| Formula | System | Functional | Remark | Stable defect charge at EF = EV of 1L-WS2 [e] | Ground-state defect charge q with εF at the monolayer WS2 conduction-band minimum [e] |
|---|---|---|---|---|---|
| W vacancy (V_W) close to the interface between amorphous HfO2 and the underlying monolayer WS2 | interface 2, 3.1 Å into the single-layer WS2, bonded to 6 S | HSE06+D3(BJ) | one site in one model; shallow levels aren't counted; includes a wider rearrangement of the stack; the carrier is trapped on other atoms nearby | 3 | -3 |